Calculated properties

Compound & System & Method & Remark & net per-cycle Cu growth at 400 °C [atoms/nm²] \\
\hline
thermal ALD of copper on Cu(111) from Cu(1-dimethylamino-2-propoxide)2 with O₂ then NH₃ as co-reactants & doses: 10 Pa for 2 s then 100 Pa for 10 s then 100 Pa for 10 s, with 5 s purges, dmap: 1-dimethylamino-2-propoxide & a mean-field microkinetic model on r2SCAN+rVV10//rev-vdW-DF2 (worse than guessing on published processes) & this model missed its lab check; deposition by the precursor itself is probably false at low temperatures; the precursor already loosens a ligand as it lands; the model has no sink for the precursor's carbon, so any that stays limits growth; saturation is unsure, as dense layers rebuild the surface; unlimited, CVD-like growth from an endless supply of gas, with solid C favoured & 120000 \\